Simulation summary

At the ωB97M-V//ωB97X-D3(BJ) level, gaseous CoCp(CO)(NMe3) (name: carbonyl(cyclopentadienyl)(trimethylamine)cobalt) (remark: spin-contaminated) shows a Co 3d share of the extra electron's orbital in the fragmented anion of 65 %, a Co 4s share of the extra electron's orbital in the fragmented anion of 21 %, a C 2p share of the extra electron's orbital in the fragmented anion of 8 % and a root-mean-square radius of the extra electron's orbital in the fragmented anion of 1.4 Å.